Simulation summary

Bi2CuScS5 [Cmc21] / r2SCAN / average Bader volume of Bi: 24.1 Å3 / average Bader volume of Cu: 13.3 Å3 / average Bader volume of Sc: 10.2 Å3 / average Bader volume of S: 27.0 Å3
GaAl2 [Fddd, orthorhombic] / r2SCAN / average Bader volume of Ga: 20.2 Å3 / average Bader volume of Al: 14.7 Å3
La2PdAg [P21/m] / r2SCAN / average Bader volume of La: 24.9 Å3 / average Bader volume of Pd: 29.7 Å3 / average Bader volume of Ag: 29.2 Å3
BaMoTeO5F2 [P21/c] / r2SCAN / average Bader volume of Ba: 24.2 Å3 / average Bader volume of Mo: 8.8 Å3 / average Bader volume of Te: 17.2 Å3 / average Bader volume of O: 14.9 Å3 / average Bader volume of F: 14.2 Å3
cubic perovskite rubidium magnesium fluoride / r2SCAN / average Bader volume of Rb: 20.8 Å3 / average Bader volume of Mg: 4.6 Å3 / average Bader volume of F: 13.8 Å3
CsLi3(NO3)4 [R32, rhombohedral] / r2SCAN / average Bader volume of Cs: 29.6 Å3 / average Bader volume of Li: 3.5 Å3 / average Bader volume of N: 5.7 Å3 / average Bader volume of O: 15.2 Å3
bismuth diselenide (BiSe2) [C2/m, monoclinic] / r2SCAN+rVV10 / average Bader volume of Bi: 26.3 Å3 / average Bader volume of Se: 32.1 Å3
NaPb2GaO6 [R3, rhombohedral] / r2SCAN / average Bader volume of Na: 7.4 Å3 / average Bader volume of Pb: 14.7 Å3 / average Bader volume of Ga: 7.3 Å3 / average Bader volume of O: 13.6 Å3
YMgZnAl [F-43m, cubic] / r2SCAN / average Bader volume of Y: 17.1 Å3 / average Bader volume of Mg: 6.7 Å3 / average Bader volume of Zn: 26.1 Å3 / average Bader volume of Al: 31.5 Å3
MoSBr [F-43m, cubic] / r2SCAN / average Bader volume of Mo: 13.4 Å3 / average Bader volume of S: 22.3 Å3 / average Bader volume of Br: 27.2 Å3
Zr3Pd4Bi4 [I-42m, tetragonal] / r2SCAN / average Bader volume of Zr: 15.8 Å3 / average Bader volume of Pd: 23.6 Å3 / average Bader volume of Bi: 31.4 Å3
CaCo2(PO4)2 [C2/c, monoclinic] / r2SCAN+U / average Bader volume of Ca: 12.1 Å3 / average Bader volume of Co: 10.4 Å3 / average Bader volume of P: 2.8 Å3 / average Bader volume of O: 14.9 Å3
TaW5Mo2 [Pbam, orthorhombic] / r2SCAN / average Bader volume of Ta: 14.4 Å3 / average Bader volume of W: 16.6 Å3 / average Bader volume of Mo: 15.4 Å3
Sc6SiP2Te3 [C2/m, monoclinic] / r2SCAN / average Bader volume of Sc: 11.6 Å3 / average Bader volume of Si: 31.0 Å3 / average Bader volume of P: 29.2 Å3 / average Bader volume of Te: 36.2 Å3
MgUF6 [Fm-3m] / r2SCAN+U / average Bader volume of Mg: 4.5 Å3 / average Bader volume of U: 17.7 Å3 / average Bader volume of F: 17.3 Å3
SrAu3Zn2 [Cmcm] / r2SCAN / average Bader volume of Sr: 20.4 Å3 / average Bader volume of Au: 25.6 Å3 / average Bader volume of Zn: 13.9 Å3
LaNiIrGe2 [I-4m2, tetragonal] / r2SCAN / average Bader volume of La: 20.9 Å3 / average Bader volume of Ni: 13.6 Å3 / average Bader volume of Ir: 21.7 Å3 / average Bader volume of Ge: 17.4 Å3
CaRh3Ga2 [P6/mmm, hexagonal] / r2SCAN / average Bader volume of Ca: 13.9 Å3 / average Bader volume of Rh: 20.6 Å3 / average Bader volume of Ga: 13.4 Å3
CsKFe2I8 [C2/m, monoclinic] / r2SCAN+U+rVV10 / average Bader volume of Cs: 41.8 Å3 / average Bader volume of K: 25.8 Å3 / average Bader volume of Fe: 14.0 Å3 / average Bader volume of I: 54.3 Å3
W2MoSe4S2 [P3m1, trigonal] / r2SCAN+rVV10 / average Bader volume of W: 13.6 Å3 / average Bader volume of Mo: 13.6 Å3 / average Bader volume of Se: 24.1 Å3 / average Bader volume of S: 23.0 Å3
CuZnCr4Se8 [F-43m, cubic] / r2SCAN / average Bader volume of Cu: 15.2 Å3 / average Bader volume of Zn: 14.7 Å3 / average Bader volume of Cr: 10.6 Å3 / average Bader volume of Se: 26.7 Å3
Sc4SeS3 [P63/mmc, hexagonal] / r2SCAN / average Bader volume of Sc: 10.9 Å3 / average Bader volume of Se: 28.5 Å3 / average Bader volume of S: 24.8 Å3
BaNi5P3 [Cmcm, orthorhombic] / r2SCAN / average Bader volume of Ba: 22.0 Å3 / average Bader volume of Ni: 11.3 Å3 / average Bader volume of P: 15.7 Å3
V2MnB2 [P4/mbm, tetragonal] / r2SCAN / average Bader volume of V: 8.3 Å3 / average Bader volume of Mn: 11.0 Å3 / average Bader volume of B: 9.2 Å3
C6H5Ag2ClO5S [P21/c, monoclinic] / r2SCAN+rVV10 / average Bader volume of Ag: 20.4 Å3 / average Bader volume of H: 3.8 Å3 / average Bader volume of C: 9.0 Å3 / average Bader volume of O: 15.8 Å3 / average Bader volume of S: 5.2 Å3 / average Bader volume of Cl: 25.1 Å3
HfZr3W8 [R3m, rhombohedral] / r2SCAN / average Bader volume of Hf: 14.5 Å3 / average Bader volume of Zr: 14.2 Å3 / average Bader volume of W: 20.5 Å3
NbRuIrPt [Pmmm] / r2SCAN / average Bader volume of Nb: 11.4 Å3 / average Bader volume of Ru: 14.5 Å3 / average Bader volume of Ir: 16.8 Å3 / average Bader volume of Pt: 16.9 Å3
Na2Cr2SiSe6 [C2/m] / r2SCAN / average Bader volume of Na: 9.9 Å3 / average Bader volume of Cr: 10.7 Å3 / average Bader volume of Si: 8.6 Å3 / average Bader volume of Se: 32.0 Å3
SrPdZnSb2 [P4/nmm, tetragonal] / r2SCAN / average Bader volume of Sr: 20.2 Å3 / average Bader volume of Pd: 23.1 Å3 / average Bader volume of Zn: 18.2 Å3 / average Bader volume of Sb: 29.8 Å3
Li2UF6 [P-31m, trigonal] / r2SCAN+U / average Bader volume of Li: 2.8 Å3 / average Bader volume of U: 17.1 Å3 / average Bader volume of F: 14.3 Å3
BaNiIr2 [R-3m] / r2SCAN / average Bader volume of Ba: 28.7 Å3 / average Bader volume of Ni: 16.3 Å3 / average Bader volume of Ir: 23.4 Å3
Cs2Na3TlI6 [C2/m, monoclinic] / r2SCAN+rVV10 / average Bader volume of Cs: 39.7 Å3 / average Bader volume of Na: 10.7 Å3 / average Bader volume of Tl: 36.1 Å3 / average Bader volume of I: 57.3 Å3